When marcasite-type NiSe2 (Pnnm) is calculated with r2SCAN+rVV10, the compression modulus is 82 GPa.